At the PET-MAD (a learned potential) level, a Σ27(115) grain boundary in Cu with O at interstitial site 2 and substitutional S at the loose site shows an E_seg per defect of -0.1 eV and a grain-boundary free volume of 1.68 angstrom.

According to r²SCAN (VASP, on a learned potential's structure, cutoff ev: 450, mesh ang: 32, semicore: True), a (10-11) grain boundary in Ru with N at interstitial site 3, in a 2-fold supercell has an E_seg per defect of -0.6 eV and a GB energy of 0.23 J m⁻².